First-principles data

rev-vdW-DF2//r2SCAN+rVV10 predicts that the etch step *GaCl + *N + HF(g) + HF(g) → *GaCl-F + *N-H + HF(g) (HF splitting its H-F bond over GaCl and N, with a second HF as the proton's relay) on GaN(0001), with three Cl for every four top Ga atoms (N site with initial N–Ga bond lengths of 1.93, 1.94, 1.95 and 1.98 Å, cell area 1.05 nm²) (remark: not checked against measurements; a higher saddle may lie on the way; other bonds change too; the polar slab has an unscreened field; the saddle covers only a later part of the step) has an activation barrier (from the adsorbed state) of 1.84 eV, a transition-state energy (relative to the separated reactants) of 1.13 eV and an overall barrier (largest rise from any state to a later one, desorption included) of 1.84 eV. optB88-vdW//r2SCAN+rVV10 predicts that the reaction AlMe3 → C3H8Al* + H* (by C-H scission; AlMe3 = trimethylaluminium) on bare Mo(110) (1.12 nm² cell) (remark: r2SCAN+rVV10 missed its lab check on barriers; a lower path may exist; a lower, reacted state exists) has an activation barrier (from the adsorbed state) of 0.54 eV. r2SCAN+rVV10 predicts that the reaction PH3 → PH2* + H* (with the H going to the surface's O) on non-crystalline HfO2 with 6.7 surface OH groups per square nanometer (surface cell area 1.19 nm²) (remark: this method missed its lab check on barriers; one patch of a glass that a learned potential made; other bonds change too) has an activation barrier (from the adsorbed state) of 0.82 eV and a transition-state energy (relative to the separated reactants) of 0.24 eV. ωB97M-V//r2SCAN+rVV10 predicts that the reaction O-Hf(NEtMe)(OH)2* + H2O → O-Hf(OH)3* + HNEtMe (co-reactant's ligand exchange; following O-H* + Hf(NEtMe)4 → O-Hf(NEtMe)3* + HNEtMe and then O-Hf(NEtMe)3* + H2O → O-Hf(NEtMe)2(OH)* + HNEtMe and then O-Hf(NEtMe)2(OH)* + H2O → O-Hf(NEtMe)(OH)2* + HNEtMe; the grafted Hf is bonded to one O and one OH of the surface) on hydroxylated α-cristobalite SiO2(101) with 4.9 single silanols per nm² (1.63 nm² supercell) (remark: r2SCAN+rVV10 missed its lab check on barriers) has an activation barrier (from the adsorbed state) of 0.23 eV, a transition-state energy (relative to the separated reactants) of -0.49 eV, a reverse barrier (from the adsorbed products) of 1.19 eV and an overall barrier (largest rise from any state to a later one, desorption included) of 1.12 eV. RPBE//r2SCAN+rVV10 gives the etch step (*Ge)2GeF2 + HF(g) + NH3(g) → (*Ge)GeF3 + *GeH + NH3(g) (HF breaking the Ge-Ge back bond, with NH3 as the proton's relay; once the site has reacted with 1 HF) on Ge(111):H (1 H per top Ge) (cell area 1.25 nm²) (remark: r2SCAN+rVV10 missed its lab check on barriers) an activation barrier (from the adsorbed state) of 1.77 eV, a transition-state energy (relative to the separated reactants) of 1.21 eV and a reverse barrier (from the adsorbed products) of 0.82 eV. ωB97M-V//r2SCAN+rVV10 predicts that the reaction Ru(tmm)(CO)2* + H2 → RuH(CO)2(tmm·H)* (and then RuC6H8O2 leaves to the gas) on amorphous Si3N4 with 4.3 NH2 and 4.3 NH per nm², carrying the product of Ru(tmm)(CO)3 → Ru(tmm)(CO)2* + CO (surface cell area 1.16 nm²) (remark: not checked against measurements; its edge-sharing tetrahedra may be unusually reactive; one patch of a glass that a learned potential made; the slab has a lower form) has an activation barrier (from the adsorbed state) of 1.05 eV, a transition-state energy (relative to the separated reactants) of 0.94 eV, a reaction energy (from the separated reactants to the adsorbed products, with the surface annealed) of -0.31 eV, a reaction energy (from the separated reactants to the separated products, with the surface annealed) of 0.34 eV and a desorption energy of the gaseous product of 0.65 eV. HSE06-D3(BJ)//r2SCAN+rVV10 predicts that the reaction C4H9S* + H2O → BuSH + OH* at a full inhibitor layer of butanethiol (bound by BuSH + OH* → C4H9S* + H2O; 3.1 per nm²) on non-crystalline Ta2O5 with 4.7 surface OH groups per square nanometer (surface cell area 1.27 nm²) (remark: r2SCAN+rVV10 missed its lab check on layers' densities and losses; one patch of a glass that a learned potential made; the slab has a lower form) has an activation barrier (from the adsorbed state) of 0.69 eV, a transition-state energy (relative to the separated reactants) of -0.09 eV, a reaction energy (from the separated reactants to the adsorbed products) of -0.59 eV, a reaction energy (from the separated reactants to the separated products) of 0.26 eV and a desorption energy of the gaseous product of 0.84 eV. RPBE//r2SCAN+rVV10 gives the reaction Ru(EtCp)2 → C14H17Ru* + H* (dissociative adsorption) on pristine Ir(111) surface (1.02 nm² supercell) (remark: r2SCAN+rVV10 missed its lab check on barriers; a lower path may exist; other bonds change too) an activation barrier (from the start of the path) of 0.91 eV, a transition-state energy (relative to the separated reactants) of 2.02 eV, a reverse barrier of 0.50 eV and an overall barrier (largest rise from any state to a later one) of 2.02 eV. HSE06-D3(BJ)//r2SCAN+rVV10 gives the etch step (*C)3Si(OH) + HF(g) + HF(g) → (*C)2SiF(OH) + *CH + HF(g) (HF breaking the Si-C back bond, with a second HF as the proton's relay) on 4H-SiC(0001) surface with each topmost Si atom capped by one OH (cell area 0.98 nm²) (remark: r2SCAN+rVV10 missed its lab check on barriers; on the hexagonally stacked one of this polytype's two terraces) an activation barrier (from the adsorbed state) of 3.52 eV, a transition-state energy (relative to the separated reactants) of 2.56 eV and a reverse barrier (from the adsorbed products) of 1.31 eV. rev-vdW-DF2//r2SCAN+rVV10 gives the etch step HCl(g) → Cl (on 3 Re) + H (on 3 Re) (HCl breaking its H-Cl bond) on pristine Re(0001) surface (1.05 nm² supercell) (remark: not checked against measurements; the saddle may be that of another motion) an activation barrier (from the adsorbed state) of 0.01 eV, a transition-state energy (relative to the separated reactants) of -0.30 eV, a reverse barrier of 1.97 eV and an overall barrier (largest rise from any state to a later one) of 0.01 eV. RPBE//r2SCAN+rVV10 gives the reaction MeSH → CH3S* + H* (by C-H scission, with the H going to the surface's N; MeSH = methanethiol) on bare (100) face of TiN (surface cell area 1.16 nm²) (remark: r2SCAN+rVV10 missed its lab check on barriers) an activation barrier (from the adsorbed state) of 1.44 eV and a transition-state energy (relative to the separated reactants) of 1.40 eV. r2SCAN+rVV10 gives the reaction aniline → NHPh* + H* (by N-H scission) on native cobalt oxide, modelled as wurtzite CoO(0001) with 5.7 bridging OH/nm² (surface cell area 1.40 nm²) (remark: this method missed its lab check on barriers; a lower path may exist; includes a rearrangement of the surface) an activation barrier (from the adsorbed state) of 0.94 eV. ωB97M-V//r2SCAN+rVV10 gives the etch step *OH + *OH → *O + H2O(g) (H2O forming from OH and a neighbouring OH; once the site has reacted with 2 HBr) on m-ZrO2(-111), clean surface (1.33 nm² supercell) (remark: not checked against measurements; a higher saddle may lie on the way; the initial surface may have a lower form; the saddle covers only a later part of the step) an activation barrier of 1.30 eV. optB88-vdW//r2SCAN+rVV10 gives the reaction O-H* + BuCN → O-(BuCN·H)* (BuCN = pentanenitrile) on non-crystalline Al2O3 with 7.2 surface OH groups per square nanometer (surface cell area 1.11 nm²) (remark: r2SCAN+rVV10 missed its lab check on barriers; a higher saddle may lie on the way; one patch of a glass that a learned potential made; the slab has a lower form) an activation barrier (from the adsorbed state) of 1.33 eV and a transition-state energy (relative to the separated reactants) of 0.05 eV. optB88-vdW//r2SCAN+rVV10 gives the reaction MoO2Cl* + H2 → MoHO2* + HCl on amorphous WO3 with 4.1 OH per nm² (a model of tungsten's native oxide), carrying the product of O-H* + MoO2Cl2 → O-MoO2Cl* + HCl (1.46 nm² cell) (remark: not checked against measurements; a lower path may exist; one patch of a glass that a learned potential made; the precursor's own reaction is doubtful) an activation barrier (from the adsorbed state) of 1.38 eV and a transition-state energy (relative to the separated reactants) of 1.34 eV. r2SCAN+rVV10 gives the reaction SiHMe3 → SiMe3* + H* (dissociative adsorption) on pristine W(110) surface (1.13 nm² supercell) (remark: this method missed its lab check on barriers; no saddle was found) an activation barrier (from the start of the path) of 0.00 eV. rev-vdW-DF2//r2SCAN+rVV10 gives the reaction Hf(OtBu)4 → C16H35HfO4* + H* (by C-H scission; Hf(OtBu)4 = tetrakis(tert-butoxo)hafnium) on pristine Cu(111) (surface cell area 1.48 nm²) (remark: r2SCAN+rVV10 missed its lab check on barriers) an activation barrier (from the adsorbed state) of 1.34 eV and a transition-state energy (relative to the separated reactants) of 0.47 eV. RPBE//r2SCAN+rVV10 gives the reaction SiH2Cl2(g) → SiHCl2* + H* (dissociative adsorption; SiHCl2 goes to the Ge atom and H to the Si atom) at the two atoms of one dimer (bare Si and bare Ge) on otherwise H-covered Si(001)-2×1 (2.36 nm² cell) (remark: r2SCAN+rVV10 missed its lab check on barriers) an activation barrier (from the adsorbed state) of 0.32 eV, a transition-state energy (relative to the separated reactants) of 0.47 eV, a reverse barrier of 1.84 eV and an overall barrier (largest rise from any state to a later one) of 0.47 eV. HSE06-D3(BJ)//r2SCAN+rVV10 with a ωB97M-V cluster correction predicts that the reaction Si-H* + TaCl5 → Si-TaCl4* + HCl (ligand exchange on a hydrogen-ended surface) on H-terminated Si(100)-(2×1) with one H per dimer atom (cell area 1.18 nm²) (remark: not checked against measurements) has an activation barrier (from the adsorbed state) of 1.43 eV, a transition-state energy (relative to the separated reactants) of 0.49 eV, a reverse barrier (from the adsorbed products) of 0.36 eV and an overall barrier (largest rise from any state to a later one, desorption included) of 1.43 eV. rev-vdW-DF2//r2SCAN+rVV10 gives the ligand transfer F* + SiCl4 → Cl* + SiFCl3, which hands Cl to a top Al atom (originally bonded to 5 F) on amorphous AlF3 (1.39 nm² cell) (remark: r2SCAN+rVV10 missed its lab check on barriers; a higher saddle may lie on the way; one site of one small amorphous model; the barrier may be largely the molecule's release from another site) an activation barrier (from the adsorbed state) of 1.04 eV, a transition-state energy (relative to the separated reactants) of 0.46 eV, a reverse barrier (from the adsorbed products) of 0.98 eV and an overall barrier (largest rise from any state to a later one, desorption included) of 1.04 eV. r2SCAN+rVV10 gives the reaction nPrCOOH → C4H7O2* + H* (by O-H scission; nPrCOOH = butanoic acid) on pristine Ru(0001) (surface cell area 1.01 nm²) (remark: this method missed its lab check on barriers) an activation barrier (from the adsorbed state) of 0.37 eV and a transition-state energy (relative to the separated reactants) of -0.90 eV. PBE0-D3(BJ) on r2SCAN+rVV10 geometries predicts that the reaction Si-Si + H2 → Si-H + H-Si of one molecule with one Si-Si bond in hydrogenated a-Si containing 10 atomic percent hydrogen (represented by H12Si108) (at one representative 2.44 Å bond, attacked Si coordinated to 4 Si, leaving Si coordinated to 4 Si at 99°, 107° and 132° to that bond) (remark: barely checked against measurements; a learned potential made the glass; other bonds change too; probably about 0.2 eV too low, to judge by coupled cluster on molecules; the highest of 4 saddles) has an activation barrier (from the molecule's lowest state beside the bond) of 2.34 eV. rev-vdW-DF2//r2SCAN+rVV10 predicts that the etch step CCl4(g) → CCl3 (on 1 Ga and 1 O) + Cl (on 2 Zn) (CCl4 breaking its C-Cl bond) on bare amorphous InGaZnO4 surface (1.16 nm² supercell) (remark: not checked against measurements; one patch of a glass that a learned potential made; the saddle may be that of another motion) has an activation barrier (from the adsorbed state) of 0.40 eV, a transition-state energy (relative to the separated reactants) of -0.39 eV, a reverse barrier of 2.21 eV and an overall barrier (largest rise from any state to a later one) of 0.40 eV. HSE06-D3(BJ)//r2SCAN+rVV10 gives the reaction AsH3(g) → AsH2* + H* (dissociative adsorption; AsH2 goes to the Si atom and H to the Ge atom) at the two atoms of one dimer (bare Si and bare Ge) on clean Si0.75Ge0.25(001)-2×1, strained to the lattice of Si (−1.0%) (2.36 nm² cell) (remark: r2SCAN+rVV10 missed its lab check on barriers; one random arrangement of the alloy) an activation barrier (from the adsorbed state) of 0.82 eV, a transition-state energy (relative to the separated reactants) of -0.37 eV and a reverse barrier of 1.75 eV. r2SCAN+rVV10 predicts that the etch step *Al + *OH + HCl(g) → *Al-Cl + H2O(g) (HCl turning OH into H2O) on OH/H-terminated AlN(10-10) (one OH per surface Al, one H per surface N) (cell area 0.93 nm²) (remark: not checked against measurements; a higher saddle may lie on the way; the saddle covers only a later part of the step; the surface is metastable, as it has a lower form) has an activation barrier (from the start of the path) of 0.63 eV and a transition-state energy (relative to the separated reactants) of -0.13 eV. r2SCAN+rVV10 predicts that the reaction P (adatom) + Si (top layer) → P (top layer) + Si (adatom) (an adatom's exchange into the top layer) on clean Si(001)-2×1, strained by −1.5% in its plane (2.29 nm² cell) (remark: not checked against measurements) has an activation barrier of 1.13 eV and a reverse barrier of 1.10 eV. ωB97M-V//r2SCAN+rVV10 gives the reaction PH3(g) + CH3* → PH2* + CH4(g) (exchange with a surface group; the molecule's H atom bonds to the surface group's C atom, and the rest of the molecule stays on the surface) at a surface Ga atom at the trench's edge on GaAs (001) (beta2(2x4) reconstruction, otherwise clean) (next to an H-covered As atom, in-plane cell area 2.55 nm²) (remark: not checked against measurements) an activation barrier (from the adsorbed state) of 1.83 eV, a transition-state energy (relative to the separated reactants) of 1.05 eV and a reverse barrier (from the adsorbed products) of 1.32 eV.